Q: What does DFT-r2SCAN give for trigonal ordered MoS1.5Se0.5 (space group P3m1) (remark: doubtful: it includes the strain energy of another functional's geometry)?
A: The formation energy is -0.92 eV/atom.

Task: estimate the DFT-PBE result for monoclinic Ni2CoFe3 (space group C2/m).
Answer: formation energy -0.03 eV/atom